Simulation summary

- antiperovskite ErRh3C: r2SCAN meta-GGA D_calc 11.52 g/cm3, total density of states (TDOS) at EF 0.085 per eV per atom
- Ni2GaSi (No. 4): r2SCAN meta-GGA V/N 11.6 A^3/atom